Ge dangling bond with mixed back-bonding (two Si, one Ge) near SiO2-covered relaxed Si0.5Ge0.5(001), at a depth of 0.9 Å in the Si0.5Ge0.5 from interface 1 by TASK (remark: one site in one model; one charge is only metastable; the same calculation in HSE06 failed its lab check on Si and SiC) -> +1/0 CTL relative to the Si0.5Ge0.5 VBM -0.67 eV